DFT results

ωB97M-V/SMD//B3LYP-D4 with no outer waters gives aqueous [Ti(C3H6NO2)(OH)3(H2O)] (distorted octahedral, singlet, ligand bound by 1 amine N and 1 carboxyl O; ligand, in any protonation state: β-alaninate) a Wiberg bond order from Ti to the ligand's carboxyl O of 0.50, a Wiberg bond order from Ti to the ligand's amine N of 0.34, a lowest Wiberg bond order from Ti to hydroxide of 0.92, a highest Wiberg bond order from Ti to hydroxide of 0.97 and a Wiberg bond order from Ti to water of 0.22.

ωB97M-V/SMD//B3LYP-D4 with no outer waters gives the aqueous [TiO(C$_2$H$_4$NO$_2$)(OH)$_2$(H$_2$O)]⁻ ion (distorted octahedral, singlet, ligand bound by 1 amine N and 1 carboxyl O; ligand, in any protonation state: glycinate) a Wiberg bond order from Ti to the ligand's carboxyl O of 0.36, a Wiberg bond order from Ti to the ligand's amine N of 0.30, a Wiberg bond order from Ti to oxo of 1.81, a Wiberg bond order from Ti to hydroxide of 0.73 and a Wiberg bond order from Ti to water of 0.10.